Calculated properties

| formula | system | method | remark | result |
|---|---|---|---|---|
| a parallel bilayer of SnSe2 in AbC CaB stacking | sites lettered from the bottom, anions in capitals | HSE06-D3(BJ) on r2SCAN+rVV10 geometries | not checked against measurements; sensitive to the layer spacing, which this method didn't relax | energy relative to AbC AbC stacking 142.48 meV per unit cell |
| a parallel bilayer of PtSe2 on HfS2 midway between AbC AbC and AbC BcA stacking | sites lettered from the bottom, anions in capitals, strained to a common lattice | r2SCAN+rVV10 | not checked against measurements | energy relative to AbC AbC stacking 20.58 meV per unit cell; interlayer spacing between the facing atomic planes 3.215 Å; electrostatic potential step (vacuum above minus below) 5.7 mV |
| parallel bilayer of PtSe2 on HfSe2 midway between AbC AbC and AbC BcA stacking | site order bottom to top, uppercase = anion, coherently strained layers | rev-vdW-DF2 | not checked against measurements; sensitive to the choice of valence shells | energy relative to AbC AbC stacking 35.00 meV per unit cell; interlayer spacing between the facing atomic planes 3.132 Å |